Simulation summary

Q: What does evGW0@r2SCAN give for aluminium selenide (Pna2_1) (ε_[100] = -1.6%, uniaxial)?
A: The calculated smallest direct gap is 2.195 eV.
As measured, unstrained Al2Se3 (wurtzite, P63mc) has a band gap of 3.1 eV (298 K).

Q: What does r2SCAN give for Sc3RhCo2 (I4/mmm) (67% unlike-species pairs, I4/mmm ordering)?
A: The net magnetic moment is 0.12 μB per atom.

Q: What does LAK give for Sn3Bi6SbAs2 (C2/m)?
A: The density of states within about 0.4 eV of the Fermi level is 0.505 states/eV per atom.

Q: What does HSE06+D3(BJ) give for C4Cl3CoO4Si (R3)?
A: The bulk modulus is 8 GPa.

Task: estimate the r2SCAN result for Rb2KCu3Bi2 (R-3m) (remark: doubtful).
Answer: mean electron effective mass 0.44 electron masses

Task: estimate the r2SCAN result for La2ZrScGa4 (P4/mmm).
Answer: volume 22.5 Å³ per atom

Q: What does PBEsol give for BaPd2Ga (R-3m) (-0.5% (0001) biaxial strain)?
A: The volume is 22.9 Å³ per atom.

Q: What does PBEsol give for trirutile MgBi2O6?
A: The reflectance at 589 nm is 22.03 %, the refractive index at 589 nm is 2.627, the extinction coefficient at 589 nm is 0.567, the refractive index at 193 nm is 2.234 and the extinction coefficient at 193 nm is 0.730.

Q: What does rVV10 give for TaTi2Se6 (C2/m)?
A: The formation energy is -0.96 eV per atom.

Q: What does PBEsol give for CsRbIn2Br4 (P1)?
A: The formation energy is -1.28 eV per atom.

Task: estimate the r2SCAN result for NiPtTe10 (C2/m) (+2% biaxial strain in the (001) plane).
Answer: volume 30.3 Å³ per atom

Q: What does r2SCAN give for WC-type niobium mononitride (P-6m2) (+0.75% shear, axes [1-100] and [0001])?
A: The mean distance to the nearest neighbour is 2.222 Å, the shortest distance from N to its first shell of neighbours is 2.222 Å and the longest distance from N to its first shell of neighbours is 2.239 Å.